Hf2CoIr2NiAl2 (P-4m2) / r²SCAN / E_f: -0.86 eV per atom
Ag12AuIn3 (P4/mmm) / SOGGA / E_f: -0.07 eV per atom
Ba2RuFeO6 (Fm-3m) / PET-OMat-S (machine-learned potential) / K0: 144 GPa
V12Mo2SiGe (Fm-3) / r²SCAN / volume per atom: 13.6 Å³/atom
CsAsCl6 (F-43m), cell parameters taken from CsVCl6 / SCAN / calculated Eg: 1.14 eV
CsAuBr2I (I4/mmm) / PBEsol / calculated lowest direct band-gap energy E_dir: 0.465 eV
Al5GaPAs2Sb3 (Cm) / PBEsol / E_f: -0.24 eV per atom
Po (P3221) / PBEsol / DOS near EF (about ±0.2 eV): 0.127 states/eV per atom / Fermi-surface average of vF: 4.901 10⁵ m/s